Simulation summary

Crystal	Space group	Case	Functional	Harmonic mean of the directional hole effective masses [m₀]	E$_{strained}$ − E$_{unstrained}$ [meV per atom]	Average in-plane stress (tensile positive) [GPa]
B$_6$N$_5$P	Cm	-1% biaxial strain in the (010) plane	r2SCAN+D3(BJ)-ATM	0.336	3.716	-8.951